First-principles data

Crystal; Method; Remark; Result
amorphous Hf51Mg38Si11 oxide; r2SCAN with HSE06's shift; a learned potential made the glass; "calculated Tauc optical gap 5.737 eV; n(633 nm) 1.897"
amorphous (Al2O3)0.65(P2O5)0.24(B2O3)0.11; r2SCAN+rVV10; a learned potential made the glass; "harmonic phonon specific heat at 500 K 1.01 J g⁻¹ K⁻¹; harmonic phonon specific heat at 600 K 1.07 J g⁻¹ K⁻¹"
amorphous Ge30Sb9Te29.3Se31.7 (at.%); r2SCAN+D3; a learned potential made the glass; E_form -0.075 eV atom⁻¹
amorphous Ti52La48 oxide; r2SCAN with HSE06's shift; a learned potential made the glass; "calculated Tauc optical gap 4.384 eV; n(633 nm) 2.174"